Computed values

[HSE06 ΔSCF on r²SCAN+rVV10 geometries] bare monoclinic ZrO2(-111), surface Zr atom (bonded to 6 O and H; 1.4 Å below the adsorbate-free surface's top heavy atom) beside intact adsorbed SiHMe3, coverage 0.75 per nm² (remark: its lab check passed, but had no case like this; its calibration, in a metal, may not carry over; at best metastable, as a reacted form is lower; less sure for a transition metal in a compound): BE(Zr 3d5/2) relative to E_vac of the surface prior to adsorption (single-line experimental calibration) = 186.77 eV